DFT results

Compound  Space group  Case  Functional  Remark  Result
Fe6InPb5  Imm2  -  HISS  -  density of states within about 0.4 eV of the Fermi level 0.283 states/eV per atom; spin polarisation near the Fermi level 9.00 %; largest spin moment on one atom 3.082 μB
MgNi2Sb  Immm  -  GAM  -  density of states within about 0.4 eV of the Fermi level 0.441 states/eV per atom
AuZnAl4  I41/amd  on the lattice of NiZnAl4  BEEF-vdW  -  density of states within about 0.4 eV of the Fermi level 0.228 states/eV per atom
Ag4S3  I41/amd  -  HSE06  -  density of states within about 0.4 eV of the Fermi level 0.352 states/eV per atom
MnRuNiGa  I-4m2  -  HSE06  -  density of states within about 0.4 eV of the Fermi level 0.296 states/eV per atom; spin polarisation near the Fermi level 25.71 %; largest spin moment on one atom 3.975 μB
Ti4GeSi7  P4mm  on the lattice of W4GeSi7  HSE06  -  density of states within about 0.4 eV of the Fermi level 0.644 states/eV per atom
V2CN  Amm2  -  r2SCAN  -  density of states within about 0.4 eV of the Fermi level 0.418 states/eV per atom
Cd2SnSe2Te  C2/m  -  TASK  -  density of states within about 0.4 eV of the Fermi level 0.113 states/eV per atom
TiNb3W2Al2  I4mm  -  SCAN  -  density of states within about 0.4 eV of the Fermi level 0.596 states/eV per atom
Mg3Al3Sb3SO2  Cm  -  r2SCAN+D3(BJ)  doubtful: the cell's symmetry or starting geometry may have kept it from a lower structure  density of states within about 0.4 eV of the Fermi level 0.075 states/eV per atom
YRh  P21/m  -  HSE06  -  density of states within about 0.4 eV of the Fermi level 0.294 states/eV per atom; highest zone-centre vibration of the computed cell 172.0 cm⁻¹
RuNi2Al2Ge  I4/mmm  -  r2SCAN  -  density of states within about 0.4 eV of the Fermi level 0.413 states/eV per atom; highest zone-centre vibration of the computed cell 373.7 cm⁻¹
Sr2CoPdN  P4/mmm  -  PBEsol  -  density of states within about 0.4 eV of the Fermi level 0.462 states/eV per atom
Nb3Ru  Pm-3n  -  r2SCAN  doubtful  density of states within about 0.4 eV of the Fermi level 0.670 states/eV per atom
TiAu4  I4/m  -  HISS+SOC  -  density of states within about 0.4 eV of the Fermi level 0.351 states/eV per atom
ordered CaCuSb0.75As0.25  I4mm  -  PBEsol  -  density of states within about 0.4 eV of the Fermi level 0.156 states/eV per atom; shear modulus (Hill average) 34.39 GPa; Young's modulus (Hill average) 86.54 GPa; highest zone-centre vibration of the computed cell 215.3 cm⁻¹; energy of mixing from CaCuAs and CaCuSb in the P4/nmm structure 3.639 meV/atom; Poisson's ratio (Hill average) 0.258
ordered SnS0.5Te1.5  P-3m1  on the lattice of Mo2STe3  r2SCAN+rVV10  -  density of states within about 0.4 eV of the Fermi level 0.563 states/eV per atom
cubic perovskite SrNbO3  Pm-3m  -  PBEsol  -  density of states within about 0.4 eV of the Fermi level 0.238 states/eV per atom; highest zone-centre vibration of the computed cell 771.4 cm⁻¹
La8AgAuAl2  I4/mmm  +3% shear strain between [100] and [001]  PBEsol  -  density of states within about 0.4 eV of the Fermi level 1.012 states/eV per atom; energy relative to the unstrained cell 2.097 meV/atom; shear stress 0.779 GPa
RuIr3O8  R-3  -  PBEsol  -  density of states within about 0.4 eV of the Fermi level 0.602 states/eV per atom; shear modulus (Hill average) 156.3 GPa; Young's modulus (Hill average) 404.0 GPa; elastic constant C11 541.0 GPa; elastic constant C12 223.6 GPa; elastic constant C13 206.1 GPa
FeRu3Si4  Im-3m  -  PBEsol  doubtful: the average over energy may be far from the value at the Fermi level itself, and can even change the other way  density of states within about 0.4 eV of the Fermi level 0.242 states/eV per atom
Y4Rh4Pb3Si  I4mm  -  PBEsol  -  density of states within about 0.4 eV of the Fermi level 0.717 states/eV per atom; shear modulus (Hill average) 35.44 GPa; Young's modulus (Hill average) 93.64 GPa; highest zone-centre vibration of the computed cell 293.8 cm⁻¹; energy of mixing from YRhSi and YRhPb in the P4/nmm structure 39.98 meV/atom; Poisson's ratio (Hill average) 0.321
Ti2TaNbCu8  C2/m  +2% biaxial strain in the (010) plane, other dimensions held  LDA  -  density of states within about 0.4 eV of the Fermi level 0.470 states/eV per atom
Si3C  P3m1  -  SOGGA  -  density of states within about 0.4 eV of the Fermi level 0.285 states/eV per atom